DFT results

SbCrF6 (R-3) | HSE (remark: doubtful: it relaxed to a cell whose proportions differ from the given one's by over 8%) | net magnetization 0.38 μB per atom
Ba2Ti3MnAs4O2 (Fmmm) | r²SCAN | net magnetization 0.36 μB per atom